Calculated properties

1. TiGe (P2$_{1}$/m, monoclinic): PBEsol+DMFT largest paramagnetic-state d-shell local moment at long times 0.104 μB, largest equal-time local magnetic moment of any d shell 1.645 μB, quasiparticle mass enhancement 1.171
2. HfTiSe$_{2}$Te$_{2}$ (P3m1, trigonal), biaxial ε$_{∥}$ = +2%, (0001) plane: PBEsol+DMFT largest paramagnetic-state d-shell local moment at long times 0.112 μB, largest equal-time local magnetic moment of any d shell 1.482 μB, quasiparticle mass enhancement 1.128